{"compound": "Ba3AmRu2O9", "space_group": "P63/mmc", "method": "r²SCAN", "magnetization [T]": 0.052, "P(EF) [%]": 100}
{"compound": "NiPt5", "space_group": "P4/mmm", "method": "r²SCAN", "magnetization [T]": 0.37, "P(EF) [%]": -28}
{"compound": "La4RuSn", "space_group": "C2/c", "method": "r²SCAN", "magnetization [T]": 0.038, "P(EF) [%]": -19}
{"compound": "HfFe4Pt", "space_group": "F-43m", "method": "r²SCAN", "magnetization [T]": 1.38, "P(EF) [%]": -70}
{"compound": "YCo5P3", "space_group": "Cmcm", "method": "r²SCAN", "magnetization [T]": 0.31, "P(EF) [%]": 35}
{"compound": "K2SrPuBr6", "space_group": "P21/c", "method": "r²SCAN+U", "magnetization [T]": 0.19}
{"compound": "UCl2F2", "space_group": "C2/m", "method": "r²SCAN+rVV10", "magnetization [T]": 0.21}
{"compound": "U4PS3", "space_group": "R-3m", "method": "r²SCAN", "magnetization [T]": 0.68, "P(EF) [%]": 28}
{"compound": "V2RhPt5", "space_group": "Amm2", "method": "r²SCAN", "magnetization [T]": 0.13, "P(EF) [%]": 59}
{"compound": "FeRh2Pt", "space_group": "Pmm2", "method": "r²SCAN", "magnetization [T]": 0.85, "P(EF) [%]": -7}
{"compound": "Mn5Fe3", "space_group": "Cmmm", "method": "r²SCAN", "magnetization [T]": 1.02, "P(EF) [%]": -84}
{"compound": "Gd3Am2O10", "space_group": "C2/m", "method": "r²SCAN", "magnetization [T]": 1.69, "P(EF) [%]": 100}